Computed values

MnP-type PtGe (space group Pnma) by r2SCAN → shear modulus 63 GPa, Young's modulus 167 GPa
Cu₂LaMg₄ (space group P4₂/mnm) by r2SCAN → volume 21.1 Å³/atom
HgSn3SbP (space group P21/m), (10-3) surface by r2SCAN+rVV10 (remark: perhaps lowered by a distortion) → surface energy 0.45 J/m2
CuKSc₂Se₄ (space group Cmcm) by r2SCAN+rVV10 → density 4.66 g/cm³, energy above competing phases 11 meV/atom, cohesive energy 4.62 eV/atom
Ag₄CdPm (space group F4̄3m) by r2SCAN → formation energy -0.23 eV/atom
TaW₄ (space group R3̄m) by r2SCAN → magnetic moment 0.00 μB/atom
As₄BaCo₄La (space group P4/mmm) by r2SCAN → formation energy -0.69 eV/atom
CdIn₈Te₁₆Y₇ (space group R3̄m) by HSEsol → magnetic moment 0.00 μB/atom
Ag₄O₄STe (space group P2₁3) by r2SCAN → shear modulus 16 GPa, Young's modulus 43 GPa
LiGaI3 (space group P21/m) by r2SCAN+rVV10 → formation energy -0.88 eV/atom
AlAu₄ (space group I4/m) by r2SCAN → magnetic moment 0.00 μB/atom
chalcopyrite AgGaSe2 (space group I-42d), temperature: 300, doping: 20 by scattering in proportion to the density of states in r2SCAN with spin-orbit coupling → Seebeck coefficient with 10²⁰ holes per cm³ at 300 K, with scattering in proportion to the density of states 33 μV/K
Ir₃Ru₄ (space group P6₃/m) by r2SCAN → elongation of the equilibrium shape 1, flatness of the equilibrium shape 1.05, share of the equilibrium shape on its main form of face 44 %, mean surface energy of the equilibrium shape 3.02 J/m², formation energy of a 5 nm particle 0.289 eV per atom, sphericity of the equilibrium shape 0.95
AgGaSe₃Zn (space group C222₁) by r2SCAN → magnetic moment 0.00 μB/atom
GaLa₁₂O₄₈Y₁₁ (space group Cm) by r2SCAN → formation energy -3.07 eV/atom
N₄ScZr₄ (space group I4/m), (310) surface by r2SCAN → adsorption energy of whole NH3 in r2SCAN -0.91 eV